DFT results

Task: estimate the r2SCAN+rVV10 result for an N atom (in NH4, which has no bond to the surface; bonded to 4 H; donating 3 H bonds to S) of reacted NH3 (turned into NH4 (with H from the slab, with no bond to the surface)) on zinc-blende ZnS(110) at 1 ML H₂S (one per top Zn), a third of it split into SH and H (at a coverage of 0.82/nm²) (remark: the surface is metastable, as it has a lower form; other products may be lower).
Answer: shortest bond length N-H 1.01 Å, longest bond length N-H 1.06 Å, shortest hydrogen-bond length from H to its acceptor (donated to S) 2.08 Å and height above the adsorbate-free surface's top heavy atom 1.0 Å

Task: estimate the r2SCAN+rVV10//rev-vdW-DF2 result for Cu(hfac)(cod)* → Cu(cyclo[CCH₂CH₂CHCHCH₂CH₂CH])(hfac)* + H* on Al-terminated θ-CuAl₂(001) at 1.6 CH₃CH(CH₂)CH₃ per nm² precoverage (1.83 nm² cell, cod: 1,5-cyclooctadiene, hfac: hexafluoroacetylacetonate) (remark: the same calculation in rev-vdW-DF2 missed its lab check on clean surfaces' barriers; the surface itself rearranges; an adsorbed state may be short-lived; it may split as it lands; the layer has a lower arrangement that the search missed; the barrier may be too high, as the path starts above the reactants' lowest state; the barrier may be too low, as DFT didn't follow the whole path).
Answer: activation barrier from the adsorbed reactant 1.20 eV

Q: What does PBEsol give for the band of the symmetric S-O stretch of O bonded to Hf and S (mixed with the skeletal bend at S bonded to C and three O; one mode per cell) at the reacting site after the step OH* + MeSO3H → O3SMe* + H2O on hydroxylated m-HfO₂(1̄11) with 2.3 terminal and 2.3 bridging OH groups per nm² (cell area 1.3 nm²) (remark: the product may have lower forms)?
A: The mean length of the stretching bonds is 1.500 Å.

Q: What does r2SCAN+rVV10 give for the band of the bend of NH bonded to three Al (the 2nd highest in wavenumber of 4 such; one mode per cell) at the reacting site after the step N-H* + HfCl4 → N-HfCl3* + HCl on NH₂/H-terminated AlN(101̄0) (one NH₂ on each surface Al, one H on each surface N) (cell area 0.9 nm²) (remark: noisy force constants; the product may have lower forms)?
A: The harmonic wavenumber is 1034 cm-1 and the harmonic wavenumber with D in place of H is 799 cm-1.

Task: estimate the r2SCAN+rVV10 on rescaled r2SCAN geometries result for the V_Rh–I complex in rhodium silicide (RhSi) (space group Pnma) (I coordinated by 5 Rh and 5 Si, one Si displaced from its site onto the Rh sublattice, vacancy formation energy included, I from HI with H₂ as by-product, removed Rh referenced to elemental Rh) (remark: not checked against measurements).
Answer: solution energy (without zero-point energy) 6.06 eV and solution energy (with zero-point energy from r2SCAN) 6.09 eV

Task: estimate the HSE06 result for interstitial O near the Si(001)/Al₂O₃ interface (lower Si(001)/Al₂O₃ interface 2, 1.9 Å into the Si, charge 0 bonded to 2 Si, charge -2 bonded to 2 Si) (remark: one site in one model; a metastable level; includes a wider rearrangement of the stack; its rebonding leaves an atom further out short of a bond; not converged with the cell's size; its depth differs with its charge; this method missed its lab check).
Answer: mass-weighted displacement ΔQ between the charge states (-1/-2) 3.0 amu^½ Å

Task: estimate the optB88-vdW//rev-vdW-DF2 result for the reaction Rh(acac)(cod)* → Rh(cyclo[CH2CH2CHCHCH2CHCHCH])(acac)* + H* on Rh(211) precovered with 1.1 acac per nm² (1.78 nm² cell, acac: acetylacetonate, cod: 1,5-cyclooctadiene) (remark: the same calculation in rev-vdW-DF2 missed its lab check on clean surfaces' barriers).
Answer: activation barrier from the adsorbed reactant 0.60 eV and energy of the transition state relative to the gas-phase reactant -2.97 eV

Task: estimate the r2SCAN result for an interstitial Cl atom (Clᵢ) in titanium disilicide (TiSi₂) (space group Cmcm) (1 bar Cl₂ atmosphere, in the absence of compound formation) (remark: not checked against measurements).
Answer: log10 of the solubility in Cl atoms per host atom (100 °C) -86.6, log10 of the solubility in Cl atoms per host atom (400 °C) -50.3 and log10 of the solubility in Cl atoms per host atom (800 °C) -33.5

Q: What does r2SCAN give for a Zn atom (neighbours O at 1.92, 1.96 and 2.00 Å; H at 1.65 Å; nearest metal Zn at 2.62 Å; 1.65 Å from the defect) at an O vacancy holding one H (charge +1; as H on metal; the missing O was bonded to 1 Ga and 3 Zn; nearest metals Zn at 1.8 Å, Zn at 1.9 Å, Zn at 2.8 Å, Ga at 3.0 Å and Zn at 3.2 Å) in amorphous Ga-Zn oxide (Ga:Zn = 1:2) (remark: such values missed their lab check; a learned potential made the glass; includes a lasting rearrangement of the glass)?
A: The quadrupole coupling C_Q of ⁶⁷Zn is 13.0 MHz and the field-gradient asymmetry η is 0.18.

Task: estimate the PBEsol result for V_O-mediated N_O diffusion in B1 magnesia (path: the lowest for long-range travel, charge -1) (remark: a rival form or path lies close; not checked against measurements).
Answer: lowest principal value of the saddle's elastic dipole less the ground state's orientation average (positive if it expands the crystal) 3.4 eV, middle principal value of the saddle's elastic dipole less the ground state's orientation average (positive if it expands the crystal) 3.5 eV and highest principal value of the saddle's elastic dipole less the ground state's orientation average (positive if it expands the crystal) 21.3 eV

Q: What does HSE06 give for an As-for-Si substitution paired with a Zr-for-Si substitution (AsSi–ZrSi) in quartz (silicon dioxide) (space group P3₂21) (total magnetization (μB): 0 for q = +1, 1 for q = 0) (remark: one charge is never the lowest (negative U))?
A: The mass-weighted displacement ΔQ between the charge states (+1/0) is 7.46 amu^½ Å and the largest displacement of an atom between the charge states (+1/0) is 0.74 Å.

Q: What does r2SCAN+rVV10 give for a lone Ta adatom on 1.5% biaxially compressed Cu(110) (remark: this method missed its lab check on metal adatoms; the adatom is metastable, as it's lower once it enters or rearranges the surface; the adatom is partly embedded, or the surface buckles under it)?
A: The adsorption energy from the free atom (negative if bound) is -5.379 eV.

Task: estimate the r2SCAN+rVV10 result for Be-doped wurtzite ZnO with Be on 25% of cation sites ((0001) layer under equibiaxial strain of -1%, one Zn₃₆Be₁₂O₄₈ special quasi-random cell, domain-wall-free polarity inversion through the h-BN-like layered structure) (remark: this method missed its lab check; real films switch at far lower fields).
Answer: intrinsic coercive field from the path's steepest slope (forward) 34.0 MV/cm and intrinsic coercive field from the path's steepest slope (backward) 35.0 MV/cm

Task: estimate the PBEsol on HSE06 geometries result for a Sc-for-Ga substitution paired with a vacancy on the N sublattice (ScGa–VN) in α-gallium(III) nitride (charge -1, spin 1, about Cs symmetry, nucleus: Ga with 4 N at 1.92 to 1.95 Å, 5.42 Å from the atom with the most spin, mean of 2 alike) (remark: the ground state is unsure; the isotropic part lacks core polarization).
Answer: isotropic ⁶⁹Ga hyperfine coupling a 44.7 MHz and axial ⁶⁹Ga hyperfine coupling b (A∥ = a + 2b) 2.00 MHz

Q: What does HSE06 + one-dimensional multiphonon theory give for Se on O's site in monoclinic ZrO2 (space group P21/c) (on the O site with 3 Zr neighbours at a mean 2.09 Å, net spin 0 μB at charge +2 and 1 μB at charge +1, in a metastable form at charge +2) (remark: it has rearranged away from the named sites; one charge is never the lowest (negative U); the host also self-traps holes; depends on where the coupling is taken; such values missed their lab check badly, and real capture can be far faster)?
A: The direct multiphonon capture cross-section at 300 K (hole capture at charge +1) is 1.3e-18 cm², the direct multiphonon capture cross-section at 150 K (hole capture at charge +1) is 8e-20 cm², the direct multiphonon capture cross-section at 450 K (hole capture at charge +1) is 5.7e-18 cm², the direct multiphonon capture coefficient at 300 K (hole capture at charge +1) is 8.1e-12 cm³/s and the activation energy of the capture cross-section near 300 K (hole capture at charge +1) is 0.10 eV.

Task: estimate the r2SCAN result for an O atom (bonded to 5 Zn; to 4 Zn without the defect; 4.00 Å from the defect) at an O vacancy holding one H (charge -1; as H on metal; the missing O was bonded to 4 Zn; nearest metals Zn at 1.9 Å, Zn at 2.0 Å, Zn at 2.1 Å, Zn at 2.2 Å and Zn at 3.4 Å) in amorphous gallium-zinc oxide (1:5 Ga:Zn) (remark: not checked against measurements; a learned potential made the glass; it may ionize in a larger cell; metals trap two of the electrons, and in HSE06 such forms are almost never as stable as charge +1; without the cell's charged background, about 0.2 eV higher per unit of positive charge; with the core hole its sign may differ).
Answer: initial-state O 1s binding-energy shift (relative to its element's mean in the defect-free film) -0.21 eV and initial-state O 1s binding-energy shift (relative to the same atom without the defect) -0.13 eV